Cs2Ag3H5 (C2/m), on the lattice of Cs2Na3H5 by DFT-HSE06 → calculated smallest direct gap 2.193 eV